compound, space group, functional, net magnetization [μB per atom]
Hf₂BN, "R-3m, no. 166", r²SCAN, 0.00
KNbF6, Fm-3m, GGA-PBEsol, 0.00
CsScTe₄, "C2/m, no. 12", r2SCAN+rVV10, 0.00
Li₂GeSe₂S, "Cmc2₁, no. 36", r2SCAN+rVV10, 0.00
Zr₃Bi₂N₂, "P-3m1, no. 164", r²SCAN, 0.00
Zr3TlP2S2, R-3m, r²SCAN, 0.00
Sr₅Bi₂Te₂, "Cmcm, no. 63", r2SCAN+rVV10, 0.00
double perovskite strontium aluminum tantalate, -, r²SCAN, 0.00